ErAu2In [Fm-3m] | r2SCAN | density of states within about 0.2 eV of the Fermi level: 1.446 states/eV per atom | mean Fermi velocity: 2.952 10⁵ m/s | spin polarisation near the Fermi level: -71.70 % | largest spin moment on one atom: 2.875 μB
ZrS, (100) slab, ca. 9 Å thick, outermost sulfur exchanged for selenium | r2SCAN | work function: 3.40 eV
HfTi4MoN6 [C2/m], neutral N vacancy (next to 2 Hf and 4 Ti), 36-atom cell | BEEF-vdW | density of states within about 0.4 eV of the Fermi level: 0.437 states/eV per atom
MoKRbCl<sub>4</sub>Br<sub>2</sub> [C2, monoclinic] | WC | density of states within about 0.4 eV of the Fermi level: 0.415 states/eV per atom | spin polarisation near the Fermi level: 99.86 % | largest spin moment on one atom: 1.286 μB
CoCu7Pd [Imm2] | PBEsol | energy of formation: 0.05 eV/atom
TiWSi<sub>2</sub>C<sub>4</sub> [P3m1, trigonal], (11-20) surface, 7.9-Å-thick slab | N12 | work function: 3.97 eV
Zn<sub>2</sub>Sc [P6<sub>3</sub>/mmc, hexagonal], (10-10) surface, 13.5-Å-thick slab | PBEsol | work function: 3.48 eV
SnRu<sub>6</sub>Hf<sub>5</sub> [Immm, orthorhombic] | r2SCAN | energy of formation: -0.80 eV/atom
LaAuAs [P63/mmc], (11-20) surface, 4.4 Å film | N12 | work function: 3.56 eV
CrLi<sub>2</sub>NaO<sub>4</sub> [I-42m, tetragonal] | PBEsol+DMFT | largest lasting moment of a d shell in the paramagnet: 0.929 μB | largest instantaneous moment of a d shell: 1.771 μB
Al<sub>2</sub>InAs<sub>3</sub> [P1, triclinic], P dopant on an As site (site 6 of 6), substituted fraction x = 1/12 | WC (remark: doubtful: it includes the strain energy of another functional's geometry) | substitution energy: -0.18 eV
Ni<sub>12</sub>PtFe<sub>2</sub>Mn [I4/mmm, tetragonal] | vdW-DF2 | density of states within about 0.4 eV of the Fermi level: 1.078 states/eV per atom | spin polarisation near the Fermi level: -34.70 % | largest spin moment on one atom: 3.367 μB